DFT results

Si4O5N2 film on the Si(001) substrate, Si atom (bonded to 1 H at 1.60 Å and 3 Si at 2.34 to 2.35 Å; bonded to the added H; 8.8 Å into the Si from the other interface) at interstitial H (charge +1; 8.0 Å into the Si from the interface) in a stack by HSE06 ΔSCF (remark: atoms' shifts narrowly missed their lab check; one small model of the interface; the frozen core made Si's shifts 12% too large in test molecules) → Si 2p core-level shift relative to the same atom in the defect-free structure 1.10 eV
SiO2 on 4H-SiC(11-20), Si atom (bonded to 3 C at 1.86 to 1.97 Å; 1.8 Å from the defect's centre; 7.1 Å into the 4H-SiC from the interface) at a C vacancy (charge 0; 6.9 Å into the 4H-SiC from the interface) in a stack by PBEsol ΔSCF on HSE06 geometries (remark: atoms' shifts narrowly missed their lab check; one small model of the interface; the frozen core made Si's shifts 12% too large in test molecules) → Si 2p core-level shift relative to the same atom in the defect-free structure -0.34 eV, initial-state component of the Si 2p CLS vs. the same atom in the defect-free cell 0.18 eV, final-state (screening) contribution to the Si 2p binding energy shift relative to the same atom in the defect-free structure -0.52 eV
SiO2 on (001)-oriented Si with 1.5% compressive biaxial strain applied, Si atom (bonded to 1 H at 1.47 Å, 1 O at 1.65 Å and 2 Si at 2.28 to 2.31 Å; bonded to the added O; 1.2 Å into the Si from the interface) at interstitial O (charge 0; 0.1 Å into the Si from the interface) in a stack by r2SCAN ΔSCF on HSE06 geometries (remark: atoms' shifts narrowly missed their lab check; one small model of the interface; the frozen core made Si's shifts 12% too large in test molecules) → Si 2p CLS vs. the average BE inside defect-free Si 0.88 eV
HfO2/SiO2 on Si(110), Si atom (bonded to 4 O at 1.58 to 1.68 Å; 2.8 Å from the defect's centre; 1.5 Å into the amorphous SiO2 from the SiO2/HfO2 interface nearest the channel's upper face) at an O vacancy (charge +2; 0.6 Å into the amorphous SiO2 from the SiO2/HfO2 interface nearest the channel's upper face) in a stack by r2SCAN ΔSCF on HSE06 geometries (remark: atoms' shifts narrowly missed their lab check; one small model of the interface; includes a wider rearrangement of the stack; the frozen core made Si's shifts 12% too large in test molecules; includes this model's interface dipole) → Si 2p CLS vs. the average BE inside defect-free Si 4.70 eV
4H-SiC (P63mc), Cl on C's site next to Si on C's site, 4H polytype, charge +3, on the C site with 4 Si at 1.89 Å, atom: Si with 4 Si at 2.12 to 2.17 Å, part of the defect by PBEsol ΔSCF on r2SCAN geometries (remark: such values missed their lab check; the frozen core may make Si's shifts 10 to 20% too large) → Si 2p XPS chemical shift vs. the mean of all silicon sites in the defect-free crystal -1.53 eV